Computed values

We ran HSE06 ΔSCF on a Si atom (bonded to 4 O at 1.59 to 1.81 Å; 2.5 Å from the defect's centre; 3.0 Å into the amorphous SiO2 from the interface) at a Si dangling bond (backed by three O) (charge +1; 3.4 Å into the amorphous SiO2 from the interface) in a stack of SiO2 on Si(001) (model 4) (remark: atoms' shifts narrowly missed their lab check; one small model of the interface; the frozen core made Si's shifts 12% too large in test molecules; includes this model's interface dipole) and found that its Si 2p core-level binding-energy shift ΔEB from the average peak position inside the pristine silicon is 5.59 eV.
When C at a substitutional site neighboring S at a substitutional site in diamond cubic Si (charge 0, atom: Si with 1 S at 2.31 Å and 3 Si at 2.33 to 2.37 Å, 2.3 Å from the defect) is calculated with r2SCAN ΔSCF (remark: such values missed their lab check; one k-point can split like atoms by about 0.3 eV; the frozen core may make Si's shifts 10 to 20% too large), the Si 2p BE shift vs. pristine crystal is 0.85 eV, the Si 2p BE shift due to initial-state effects, relative to the perfect lattice is 0.88 eV and the final-state term of the Si 2p CLS (referenced to the defect-free bulk) is -0.03 eV.
We ran PBEsol ΔSCF on HSE06 geometries on a Si atom (bonded to 4 C at 1.88 to 1.91 Å; 4.7 Å from the defect's centre; 6.4 Å into the 4H-SiC from the interface at the C face (000-1) of 4H-SiC) at interstitial H (charge +1; 4.5 Å into the 4H-SiC from the interface at the Si face (0001) of 4H-SiC) in a stack of 4H-SiC substrate with its polar faces covered by nitrided SiO₂ (remark: atoms' shifts narrowly missed their lab check; one small model of the interface; the frozen core made Si's shifts 12% too large in test molecules) and found that its Si 2p binding energy shift with respect to the same atom without the defect is 0.28 eV, its initial-state contribution to the Si 2p core-level shift relative to the same atom without the defect is 0.29 eV and its final-state component of the Si 2p CLS vs. the same atom in the defect-free cell is -0.01 eV.
We ran r2SCAN ΔSCF on a S dopant on an O site in α-quartz SiO₂ (P3₂21) (charge 0, atom: Si with 3 O at 1.61 to 1.62 Å and 1 S at 2.08 Å, 2.1 Å from the defect) (remark: such values missed their lab check; the frozen core may make Si's shifts 10 to 20% too large) and found that its Si 2p BE shift vs. pristine crystal is -0.35 eV, its Si 2p BE shift due to initial-state effects, relative to the perfect lattice is 0.07 eV and its final-state term of the Si 2p CLS (referenced to the defect-free bulk) is -0.42 eV.
We ran PBEsol ΔSCF on r2SCAN geometries on a missing Si atom neighboring a H interstitial defect in Si₂N₂O (Cmc2₁) (charge -3, atom: Si with 3 N at 1.62 to 1.78 Å and 1 O at 1.67 Å, 2.9 Å from the defect) (remark: such values missed their lab check; the frozen core may make Si's shifts 10 to 20% too large) and found that its Si 2p BE shift vs. pristine crystal is -2.80 eV.